MACE-MPA-0+D3(BJ) (machine-learned potential) gives Hg2TlCsSb2 (space group P-3m1) an enthalpy of formation of -0.16 eV atom⁻¹.
r2SCAN predicts that Ni2PdCuIn8 (space group P422) has an enthalpy of formation of -0.19 eV atom⁻¹.
PBEsol predicts that rutile NbO2 (space group P42/mnm) has an enthalpy of formation of -2.62 eV atom⁻¹. When NbO2 (P42/mnm) is measured, the formation enthalpy is -797 kJ/mol (rutile type).
r2SCAN predicts that Ga2Ir3Sr (space group P6/mmm) has an enthalpy of formation of -0.56 eV atom⁻¹.
SCAN+rVV10 gives ordered Sc2Te0.75Se2.25 (space group C2) (remark: doubtful: it includes the strain energy of another functional's geometry) an enthalpy of formation of -1.78 eV atom⁻¹.
mBEEF predicts that TaYN2O (space group Fmmm) (remark: doubtful: it includes the strain energy of another functional's geometry) has an enthalpy of formation of -2.03 eV atom⁻¹.
RPA@r²SCAN gives CdNaAsO4 (space group I-4) (remark: doubtful: it includes the strain energy of another functional's geometry) an enthalpy of formation of -1.59 eV atom⁻¹.
PBEsol predicts that Nb2Ni (space group P4/nmm) has an enthalpy of formation of -0.11 eV atom⁻¹.